First-principles data

Calculations on Ba3Sc2S6 in I4/mmm, #139 with r2SCAN yield a ρ_calc of 3.772 g/cm3, an average nearest-neighbor distance of 2.648 Å, an a-axis lattice constant of 4.948 Å, a cell length c of 24.97 Å and an average distance from the Sc site to its 5 nearest neighbors of 2.498 Å.
Calculations on SrCuSb in P63/mmc with r2SCAN yield a ρ_calc of 5.787 g/cm3, an average nearest-neighbor distance of 2.877 Å and an average distance from Sr to its 12 nearest neighbors of 3.424 Å.
With r2SCAN, we obtain for Ba3CaO4 in Pm-3m, #221 a ρ_calc of 5.420 g/cm3, an average nearest-neighbor distance of 2.704 Å, an a-axis lattice constant of 5.407 Å, an average distance from Ba to its 6 nearest neighbors of 2.704 Å and an average distance from Ca to its 6 nearest neighbors of 2.704 Å.
Calculations on K2InScS4 in P-3m1, #164 with r2SCAN yield a ρ_calc of 3.235 g/cm3, an average nearest-neighbor distance of 2.767 Å, an a-axis lattice constant of 3.857 Å, a cell length c of 14.60 Å and an average distance from the K site to its 6 nearest neighbors of 3.153 Å.
Calculations on CdAlPSe in R3m, #160 with r2SCAN yield a ρ_calc of 4.323 g/cm3, an average nearest-neighbor distance of 2.441 Å, an a-axis lattice constant of 4.019 Å, a cell length c of 20.55 Å and an average distance from the P site to its 4 nearest neighbors of 2.441 Å.
With r2SCAN, we obtain for Lu2Tl2SSe3 in P3m1, #156 a ρ_calc of 7.842 g/cm3, an average nearest-neighbor distance of 2.903 Å, an a-axis lattice constant of 4.032 Å, a cell length c of 15.46 Å and an average distance from the Lu site to its 6 nearest neighbors of 2.788 Å.
Calculations on PdNiSn2 in P4/mmm, #123 with r2SCAN yield a ρ_calc of 9.702 g/cm3, an average nearest-neighbor distance of 2.789 Å, an a-axis lattice constant of 3.189 Å, a cell length c of 6.773 Å and an average distance from the Sn site to its 13 nearest neighbors of 2.962 Å.
Calculations on Ta2VMo2 in R-3m, #166 with r2SCAN yield a ρ_calc of 12.53 g/cm3, an average nearest-neighbor distance of 2.717 Å, an a-axis lattice constant of 4.460 Å, a cell length c of 13.96 Å and an average distance from the Ta site to its 14 nearest neighbors of 2.939 Å.